Computed values

Task: estimate the r2SCAN+SOC result for the PtFr2H2 (100) surface in I4/mmm (slab thickness = 4.4 Å) (remark: doubtful: it includes the strain energy of another functional's geometry).
Answer: surface energy 0.31 J/m²

Q: What does GGA-PBEsol give for the Pt_Cu defect in Zn2Cu2La in I4/mmm (sublattice concentration 1/10)?
A: The density of states within about 0.4 eV of the Fermi level is 0.609 states/eV per atom.

Q: What does PBEsol+DMFT give for the Bi2Ti (101) surface in I4/mcm (slab thickness = 4.5 Å)?
A: The calculated band gap is 0.00 eV.

Task: estimate the GGA-PBEsol result for the Co_Fe defect in Ni11PtFe2Mn2 in P2/m (sublattice concentration 1/4).
Answer: density of states within about 0.4 eV of the Fermi level 0.982 states/eV per atom, spin polarisation near the Fermi level -26.85 %, net spin moment of the cell 38.18 μB and largest spin moment on one atom 3.257 μB

Q: What does SG4 give for the Zr_Hf defect in PdHf2Si2 in P4/mbm (sublattice concentration 1/12)?
A: The substitution energy is -0.18 eV.

Task: estimate the DFT-LDA result for the neutral Ta_Na defect in ordered Na0.5Li0.5TaS2 in P-3m1 (72-site supercell, all Δμ = 0 relative to the elemental phases) (remark: doubtful: it includes the strain energy of another functional's geometry).
Answer: formation energy 4.32 eV

Q: What does HSE give for the Cd_Au defect (site 2 of 3) in Ga3CuAu4La2 in P-4m2 (sublattice concentration 1/16)?
A: The substitution energy is 0.53 eV.

Q: What does PBE0 give for the Na_Ge defect in ilmenite-type ZnGeO3 (sublattice concentration 1/8)?
A: The calculated gap between filled and empty levels is 2.746 eV, the net spin moment of the cell is 3 μB and the largest spin moment on one atom is 0.494 μB.